Within DFT (r2SCAN), trigonal Li₂CaO₂ (P-3m1) is found to have a volume of 10.4 Å³ per atom.
Within DFT (r2SCAN), cubic ScNi₂Ge (Fm-3m) is found to have a volume of 13.3 Å³ per atom.
monoclinic V₃SbO₁₀ (Pc) was studied in r2SCAN+rVV10, where its volume equals 12.9 Å³ per atom.
tetragonal Hg₂GeTe₄ (I-42m) was studied in r2SCAN+rVV10, where its volume equals 34.0 Å³ per atom.
Within r2SCAN+U, AgCu3O2 (Cmce) is found to have a volume of 14.2 Å³ per atom.
Ir4Cu (R-3m) was studied in DFT (r2SCAN), where its volume equals 13.8 Å³ per atom.
orthorhombic CuPt₂AuO₆ (Cmmm) was studied in r2SCAN+U, where its volume equals 11.9 Å³ per atom.
Within DFT (r2SCAN), hexagonal LiCaSn (P-6m2) is found to have a volume of 25.0 Å³ per atom.